First-principles data

Calculations on CaLa2C in P-3m1 with DFT-r2SCAN yield a N(EF) of 0.69 per eV per atom. Calculations on Sc4MnZn in P-1 with DFT-r2SCAN yield a N(EF) of 0.90 per eV per atom. With DFT-r2SCAN, we obtain for orthorhombic ordered Ba0.75Sr0.25 in Cmcm a N(EF) of 0.89 per eV per atom. Calculations on Ti3Te4 in C2/m with DFT-r2SCAN yield a N(EF) of 0.63 per eV per atom. Calculations on tetragonal Ba5SbSi2 in I4/mcm with DFT-r2SCAN yield a N(EF) of 0.022 per eV per atom. With DFT-r2SCAN, we obtain for tetragonal Ca2CuSr in P4/mmm a N(EF) of 0.49 per eV per atom. With DFT-r2SCAN, we obtain for cubic NiPd7 in Fm-3m a N(EF) of 1.14 per eV per atom. With DFT-r2SCAN, we obtain for rhombohedral CZr3 in R-3m a N(EF) of 0.62 per eV per atom. Calculations on tetragonal N2TeU2 in I4/mmm with DFT-r2SCAN yield a N(EF) of 0.42 per eV per atom. With DFT-r2SCAN, we obtain for tetragonal PtSiZr4 in P4/mcc a N(EF) of 0.64 per eV per atom. Calculations on orthorhombic LuNNpO in Pmma with DFT-r2SCAN yield a N(EF) of 0.18 per eV per atom. With DFT-r2SCAN, we obtain for orthorhombic CoGa3Rh4 in Pmmm a N(EF) of 0.29 per eV per atom.